Calculated properties

orthorhombic GaAlS₃ (Cmc2₁, #36) ((010)-plane biaxial strain: -2.25%, cell clamped out of plane) was studied in PBE0, where its calculated energy gap equals 4.37 eV. Cs2RbMg12As9 (Cmmm) was studied in GGA-PBEsol, where its calculated energy gap equals 1.06 eV. K3NbO2SeS (Cmm2) was studied in r²SCAN, where its calculated energy gap equals 3.29 eV. As measured, unstrained ZnTiO3 (R-3) has a band gap of 3.1 eV. Within HSE, LiNbO3-type ZnTiO₃ (R3c, #161) (+1.5% [0001]/[11̄00] shear strain) is found to have a calculated energy gap of 4.60 eV. KGaGeO4 (I-4) was studied in HSE, where its calculated energy gap equals 5.37 eV. monoclinic ZrNbIr₁₀ (C2/m, #12) was studied in SCAN+rVV10, where its calculated energy gap equals 0.00 eV. tetragonal CaC₂ (I4/mmm, #139) (-1.2% biaxial strain parallel to (110)) was studied in WC, where its calculated energy gap equals 1.04 eV. Within HISS, Mo2Sn2S7Se (P3m1) (at 1 GPa) is found to have a calculated energy gap of 0.00 eV. orthorhombic Pt₃Ni₂CuAl₆ (Cmmm, #65) (-2.25% biaxial strain parallel to (001)) was studied in LDA (VWN), where its calculated energy gap equals 0.00 eV. monoclinic NiCu₆ (C2/m, #12) was studied in HSE12, where its calculated energy gap equals 0.00 eV. triclinic C₁₆H₂₄Cl₂N₂O₄ (P1̄, #2) ((001)-plane biaxial strain: +2%, cell clamped out of plane) was studied in r²SCAN+D3(BJ)-ATM, where its calculated energy gap equals 1.84 eV. Cd3Sn3S4Se2 (C2/m) was studied in GGA-PBEsol (remark: doubtful: the gap is so narrow that the bands may be crossed or inverted), where its calculated energy gap equals 0.02 eV. tetragonal VMnAl₂ (P4/mmm, #123) ((001)-plane biaxial strain: +3%, cell clamped out of plane) was studied in HISS, where its calculated energy gap equals 0.00 eV. Measurements on unstrained KTaO3 (perovskite, Pm-3m) find a band gap of 3.6 eV. Within HSE, cubic perovskite KTaO₃ (-0.5% biaxial strain parallel to (110)) is found to have a calculated energy gap of 3.51 eV. Within r²SCAN+rVV10, SnGe2Se3 (P21/m) is found to have a calculated energy gap of 0.23 eV. Within HSE, monoclinic LaSc₃As₄Se₄ (Pm, #6) ((010)-plane biaxial strain: +2.25%, cell clamped out of plane) is found to have a calculated energy gap of 0.42 eV. Within HISS+SOC, monoclinic Ge₂H₂Cl₄ (P2₁/c, #14) (lattice fixed to that of Si₂H₂Cl₄) is found to have a calculated energy gap of 6.01 eV. rhombohedral Pb₄Si₃ (R3m, #160) was studied in HSE, where its calculated energy gap equals 0.00 eV. cubic SnGe₅N₈ (F4̄3m, #216) (lattice fixed to that of SnSi₅N₈) was studied in DD-PBE0, where its calculated energy gap equals 4.24 eV. Within B1WC, rhombohedral Bi₃SbSeTe₅ (R3m, #160) is found to have a calculated energy gap of 0.91 eV. cubic V₆SnPb (Pm3̄, #200) was studied in HSE, where its calculated energy gap equals 0.00 eV. Within RS-DDH, triclinic C₃₀H₃₆Br₂N₂O₄ (P1̄, #2) is found to have a calculated energy gap of 4.01 eV. monoclinic Sr₂AuZn (P2₁/m, #11) (lattice fixed to that of Sr₂RhZn) was studied in LDA, where its calculated energy gap equals 0.00 eV. Within r²SCAN, CdHg3S4 (P-43m) (-3% biaxial strain in the (110) plane) is found to have a calculated energy gap of 0.17 eV. Within HSE, tetragonal Na₂ZnSnSe₄ (I4̄2m, #121) (pressure: 1 GPa) is found to have a calculated energy gap of 2.47 eV. Experiment gives PbO2 (β, P42/mnm) at ambient pressure an optical gap of 1.7 eV. Within GW (G0W0@PBEsol), PbO2 (Fm-3m) (at 3 GPa) is found to have a calculated energy gap of 0.00 eV. Within WC, cubic Pd₇Sn (Fm3̄m, #225) is found to have a calculated energy gap of 0.00 eV. Within HSE, monoclinic CaNb₂S₆ (C2/m, #12) (ε_[100] = -2%, uniaxial) is found to have a calculated energy gap of 1.69 eV. B19 TiAu martensite (pressure: 7.5 GPa) was studied in OFR2, where its calculated energy gap equals 0.00 eV. Within HSE06+D3(BJ), orthorhombic HfBr₂I₂ (Cmmm, #65) is found to have a calculated energy gap of 2.00 eV. Within HSE, monoclinic CaO₆Br₂ (C2/c, #15) is found to have a calculated energy gap of 5.60 eV. Within PBEsol+DMFT, orthorhombic LaFeO₃ (Imma, #74) (+1.6% biaxial strain parallel to (001)) is found to have a calculated energy gap of 2.61 eV.